Task: estimate the LDA result for KNi2Hg9 (P6/mmm).
Answer: density of states within about 0.4 eV of the Fermi level 0.465 states/eV per atom

Q: What does rev-vdW-DF2 give for Sn5Se6Te4 (P3m1)?
A: The density of states within about 0.4 eV of the Fermi level is 0.396 states/eV per atom.

Task: estimate the r²SCAN+rVV10 result for AuAg9In2 (Cmmm) (+1.6% uniaxial deformation along [100], cell otherwise fixed).
Answer: density of states within about 0.4 eV of the Fermi level 0.284 states/eV per atom

Q: What does r2SCAN give for Hf4Ti3N7 (R-3m) (under uniaxial strain of +4.5% in the [0001] direction)?
A: The density of states within about 0.4 eV of the Fermi level is 0.357 states/eV per atom, the energy relative to the unstrained cell is 24.45 meV/atom and the uniaxial stress, positive in tension is 16.19 GPa.